Calculated properties

## β-Ga2O3 (C2/m) with 4.17% Mo occupancy of the Ga sublattice (N_Mo = 1.6×10²¹ cm⁻³), periodic array of neutral dopants, site beside 6 O, at the undoped r2SCAN lattice, site symmetry m
r2SCAN meta-GGA results
remark: not checked against measurements
mean radius R1 of the first coordination shell of Mo: 2.095 Å
distance from Mo to its closest neighboring atom: 2.060 Å
d_max(Mo–NN): 2.134 Å
deviation of the molybdenum position from the ideal site: 0.03 Å
spin magnetic moment per dopant atom: 3 μB
average first-nearest-neighbor (1NN) distance at the host site prior to substitution: 1.998 Å